Computed values

| Compound | Space group | Theory | Result |
|---|---|---|---|
| cubic ScHfRuIr | F-43m, #216 | r2SCAN meta-GGA | energy of formation -0.99 eV/atom |
| hexagonal Mg2PdCu3 | P63/mmc, #194 | r2SCAN meta-GGA | width of the hyperbolic range of photon energy 0.00 eV; chroma C* 8; lightness L* 87; redness a* 2; yellowness b* 7; least plasma energy over polarisations 6.30 eV |